First-principles data

MoCu2Ni intermetallic (space group P4/mmm), on the lattice of MoRu2Ni / r2SCAN+rVV10 / magnetic moment 0.8 Bohr magnetons per atom